Calculated properties

the Hf-Ti-Nb compound HfTiNb₆ (Cmmm) was studied in DFT-r2SCAN, where its states at the Fermi level equals 1.50 per eV per atom.